Computed values

| Compound | Space group | Case | Theory | Remark | Result |
|---|---|---|---|---|---|
| tetragonal AgInS₂ | - | rhodium at the silver position, 12.5% Rh doping | DFT-PBEsol | doubtful: the moment doesn't fit the electron count, so bands are partly filled on this k-mesh | net spin moment of the cell 1.111 μB; largest spin moment on one atom 0.548 μB |
| HfNi2Si2 | I4/mmm | Bi substituting for Hf, 1 in 5 | DFT-PBEsol | - | density of states within about 0.4 eV of the Fermi level 0.507 states/eV per atom |
| Mg₃Zn₄O₇ | No. 5 | nitrogen at the oxygen position (site 3 of 4), 1 out of 14 | hybrid DFT (HSE06) | doubtful | calculated widest gap near the Fermi level 1.979 eV |
| MgCN₂ | No. 122 | - | hybrid DFT (HSE06) | - | electron effective mass 0.72 electron masses |
| NaAgF2 | R-3m | Mg substituting for Na, 1 in 7 | SevenNet-l3i5 (machine-learned potential) | - | substitution energy -2.48 eV |
| HfFe₄Pt | No. 216 | neutral vacant hafnium site, 24 atoms/cell | DFT-PBEsol | doubtful | net spin moment of the cell 33.42 μB |
| Rh5Ge3 | - | (100) film, about 14 Å thick, with Pt for the outermost Rh | hybrid DFT (HSE06) | - | density of states within about 0.2 eV of the Fermi level 0.406 states/eV per atom |
| HgTeSe₂ | No. 12 | 2D sheet, 2-layer-thick film | HSEsol | - | ionization energy 5.34 eV |
| SrAgGe3 | I4mm | (100) surface, 9.1 Å film | MS-B86bl | - | calculated band gap 0.00 eV |
| PtNiCu₂Al₆ (010) | No. 8 | slab thickness = 4.1 Å | DFT (LDA) | - | density of states within about 0.2 eV of the Fermi level 0.488 states/eV per atom |
| cotunnite HfO2 | Pnma | Co substituting for Hf, 25% Co | rSCAN | - | net spin moment of the cell 1 μB; largest spin moment on one atom 1.088 μB |
| In₅N₂PAs₂ (100) | No. 44 | slab thickness = 5.9 Å | hybrid DFT (HSE06) | doubtful: it includes the strain energy of another functional's geometry | surface energy 0.65 J/m² |